DFT results

At the B2GP-PLYP-D3(BJ)//ωB97X-D3(BJ) level, the gas-phase dissociative ionization e⁻ + GaMeF2 → GaMeF⁺ + F + 2 e⁻ (remark: not checked against measurements) shows an Eth (thermochemical, 0 K) of 12.75 eV.
At the r2SCAN+rVV10 level, the etch step *MoOF2 + *F → MoOF3(g) (the Mo is an adatom, and takes F from the terrace) on Mo(110) with 0.9 F/nm² on the terrace (cell area 1.12 nm²) shows a Bader charge on the reacting F atom in the transition state of -0.73 e.
At the r2SCAN ΔSCF on r2SCAN+rVV10 geometries level, a C atom (in C2H6In; bonded to 3 H and In; one of 2 alike) of reacted InMe3 (split into C2H6In (on F) and CH3 (on Hf)) on HfO2(-111) (monoclinic, fluorinated, F coverage 18.3 nm⁻²) (areal coverage of 0.76 per square nanometer) (remark: not checked against measurements; the surface is metastable, as it has a lower form; other products may be lower) shows a chemical shift ΔEb of the C 1s core level relative to C with 3 H and one In as bonded neighbours in an isolated In(CH3)3 molecule of 1.09 eV, an initial-state part of the C 1s shift (relative to C bonded to 3 H and In in gaseous InMe3) of 1.99 eV and a final-state (screening) part of the C 1s shift (relative to C bonded to 3 H and In in gaseous InMe3) of -0.90 eV.
At the transition-state theory with Eckart tunneling on ωB97M-V//ωB97X-D3(BJ) level, the gas-phase silylation Ti(N(CH3)2)2Cl2 + SiH4 → Ti(N(CH3)2)(SiH3)Cl2 + HN(CH3)2 (remark: not checked against measurements) shows a decadic logarithm of the reaction rate constant in cm³ per molecule per second at 100 °C in the high-pressure limit of -34.7, a decadic logarithm of the reaction rate constant in cm³ per molecule per second at 200 °C in the high-pressure limit of -30.3, a decadic logarithm of the reaction rate constant in cm³ per molecule per second at 300 °C in the high-pressure limit of -27.4 and a decadic logarithm of the reaction rate constant in cm³ per molecule per second at 400 °C in the high-pressure limit of -25.3.
According to HSE06 on r2SCAN+rVV10 geometries, a vacuum-separated ZrO2 (001) slab containing 6 cation planes and constructed from the tetragonal structure (space group P42/nmc) (1 oxygen per 26 Å² of each face exchanged for 2 fluorine apiece, indices for lattice parameters 3.6, 3.6 and 5.2 Å) (remark: not checked against measurements; the film left that phase as it relaxed, and what it became depends on the search; the k-mesh can miss a band edge) has a mean ionization potential (IP) of the top and bottom surfaces of 9.08 eV, an electron affinity averaged over both surfaces of 3.38 eV and a computed E_gap (counting any surface states) of 5.70 eV.
According to r2SCAN+rVV10//rev-vdW-DF2, the reaction Ti(CH3CH(CH2)CH3)Br3* + H* → TiBr3* + CH3CH(CH3)CH3* on Al-terminated Al3Ti(110) (remark: this method puts whole depositions too far uphill; may include the slab's own magnetism; the program warned about an electronic state) has a surface reaction energy ΔE, each adsorbate in its own cell of -0.54 eV.
According to CCSD(T)//ωB97X-D3(BJ), the gas-phase dissociative electron attachment e⁻ + ZrCl2Br2 → ZrClBr2⁻ + Cl (remark: not checked against measurements; a ground state's spin is unsure) has an Eth (thermochemical, 0 K) of 3.44 eV.
According to PBE0-D3(BJ)//ωB97X-D3(BJ), dissociative ionization of gas-phase InF3(CO) by electron impact to give InF2(CO)⁺ + F + 2e⁻ (remark: not checked against measurements) has an Eth (thermochemical, 0 K) of 12.67 eV.